[DFT-r2SCAN] GdPdSn2 [P4/nmm]: E_form = -0.66 eV per atom
[DFT-HSE06] GePoTe [P2_1/m] (remark: doubtful: it includes the strain energy of another functional's geometry): E_form = 0.09 eV per atom
[PET-OMat-S (machine-learned potential)] MnFe11Co4Pd2Ni2 [I4mm]: E_form = 0.00 eV per atom
[PET-OMAD-S (machine-learned potential)] Ca3Au2Hg2Sb4 [P-3m1]: E_form = -0.60 eV per atom
[SevenNet-l3i5+D3(BJ) (machine-learned potential)] Ba4Ga6O12S [I-43m]: E_form = -2.23 eV per atom
[r2SCAN+D3(BJ)] Zr2VS4Te2 [Cm]: E_form = -1.30 eV per atom
[r2SCAN+rVV10] ScFe2CoC [P4/mmm]: E_form = -0.05 eV per atom
[DFT-r2SCAN] BiSbO2Se [Cmmm]: E_form = -1.01 eV per atom
[SevenNet-0 (machine-learned potential)] PbBiAsO5 [P-1]: E_form = -1.35 eV per atom
[DFT-PBEsol] Lu2SiSe [R-3m]: E_form = -1.24 eV per atom
[SCAN+rVV10] In2O2Te [I4/mmm]: E_form = -1.08 eV per atom
[DFT (LDA)] cubic Laves phase NpIr2: E_form = -0.20 eV per atom